{"formula": "HfTaSi", "sg": "P4/mbm, tetragonal", "xc": "r2SCAN", "elastic stiffness c33 [GPa]": 317.8, "elastic stiffness c44 [GPa]": 155.8, "VRH Poisson's ratio": 0.212, "polycrystalline longitudinal sound velocity [km s⁻¹]": 5.324, "polycrystalline transverse sound velocity [km s⁻¹]": 3.217, "θ_D^el [K]": 410.8}
{"formula": "SrCa3Pt2Cu2Al8", "sg": "Cm, monoclinic", "xc": "BEEF-vdW", "remark": "doubtful: it includes the strain energy of another functional's geometry", "E_f [eV per atom]": -0.53}
{"formula": "L12 Ag3In", "case": "Ti_In defect, on 1 of 8 sublattice sites", "xc": "r2SCAN", "D(E) averaged from about 0.4 eV below to about 0.4 eV above E_F [states/eV per atom]": 0.333}
{"formula": "GaTeSiAs", "sg": "P3m1, trigonal", "case": "atomically thin sheet, 2 monolayers", "xc": "HSE06+D3", "energy of cleavage [J/m^2]": 0.22}